Simulation summary

According to LDA, the (010) surface of In3PAs2 (Imm2) (19.0 Å film) has a surface energy of 0.65 J/m².
At the PET-OMat-S+D3(BJ) (machine-learned potential) level, the (010) face of Ga3PAs2 (Imm2) (6.0 Å thick) shows a surface energy of 0.86 J/m².
At the PET-OMat-S (machine-learned potential) level, the (110) face of PdNiGe2 (Pmm2) (7.3 Å thick) shows a surface energy of 0.60 J/m².
At the LDA level, the (100) surface of NaZn2Ga2 (I4/mmm) (7.9 Å film) shows a surface energy of 0.82 J/m².
According to PBEsol, the (010) face of SrPb (Cmcm) (12.2 Å thick) has a surface energy of 0.36 J/m².
At the WC level, the (11-20) face of ordered K0.8Na0.2Cl (R-3m) (6.6 Å thick) shows a surface energy of 0.33 J/m².
According to SevenNet-0 (machine-learned potential), the (100) face of tetragonal molybdenum(IV) oxide (9.3 Å thick) has a surface energy of 1.20 J/m².
According to r2SCAN+SOC, the (100) face of YAl2N3 (P21/m) (16.7 Å thick) (remark: doubtful: it includes the strain energy of another functional's geometry) has a surface energy of 3.14 J/m².
At the LDA level, the (001) surface of YNbO4 (P2/c) (5.3 Å film) (remark: doubtful: it includes the strain energy of another functional's geometry) shows a surface energy of 1.28 J/m².
According to PBE, the (110) surface of MgO (Fm-3m) (4.5 Å film) has a surface energy of 2.27 J/m². Measurements on MgO (Fm-3m) find a mean surface energy of 1 J/m² (298 K).
According to MACE-MPA-0 (machine-learned potential), the (11-20) surface of BaAg2S2 (P-3m1) (8.6 Å film) has a surface energy of 0.40 J/m².
According to PET-OMAD-S (machine-learned potential), the (010) face of TaW2Mo (Cmm2) (11.3 Å thick) has a surface energy of 3.15 J/m².